Simulation summary

K3PdHg2 (space group Pnma), (102) surface
functional: r2SCAN meta-GGA
work function: 2.3 eV

MgNiIr (space group Imma), (121) surface
functional: r2SCAN meta-GGA
work function: 4.4 eV

Mg5Rh6Ge (space group Immm), (101) face
functional: r2SCAN meta-GGA
work function: 4.0 eV

Hf2AlSi2 (space group Immm), (121) face
functional: r2SCAN meta-GGA
work function: 3.9 eV

Ca3Au4 (space group R-3), (14-50) face
functional: r2SCAN meta-GGA
work function: 3.1 eV

Nd2Ga2Te (space group R-3m), (01-15) face
functional: r2SCAN meta-GGA
work function: 3.6 eV

BiHgO3 (space group R-3c), (0001) face
functional: r2SCAN meta-GGA
work function: 4.7 eV

TiW2Re (space group Immm), (112) face
functional: r2SCAN meta-GGA
work function: 4.8 eV